First-principles data

| formula | symmetry | method | remark | result | expt. |
|---|---|---|---|---|---|
| Li3In3Ga2Nb4O8 | P3 | r²SCAN | - | computed band gap 0.0 eV | - |
| K2Mg2AsP | Pmna | HSE06 | - | computed band gap 2.2 eV | - |
| K4Cu2Te2S | Pbcn | HSE06 | - | computed lowest direct bandgap 2.77 eV | - |
| Ba2Pd2Zn | Immm | r²SCAN | - | crystal density 6.88 g cm⁻³; energy relative to competing phases 41 meV atom⁻¹; E_coh 3.27 eV/atom; DOS at the Fermi level 0.69 per eV per atom | - |
| ScTaAl2 | P4/mmm | r²SCAN | the magnetic order is undecided | maximum on-site magnetic moment 0.36 Bohr magnetons; μ0M 0.00 T; spin polarization ratio at the Fermi energy (absolute value) 0.00 %; magnetic energy difference ΔE = E_other − EFM (lowest-energy other order) -1 meV per magnetic atom | - |
| CaO2 | I4/mcm | r2SCAN+rVV10 | - | formation energy per atom -2.1 eV/atom | CaO2 (I4/mmm): formation enthalpy = -652.7 kJ/mol (298 K) |
| CsAg2S2 | I4/mmm | r²SCAN | - | mean atomic volume 26 Å³ per atom | - |
| CsK4NaIn2NHS5 | P1 | r2SCAN+rVV10 | - | crystal density 2.96 g cm⁻³; energy relative to competing phases 67 meV atom⁻¹; E_coh 3.27 eV/atom | - |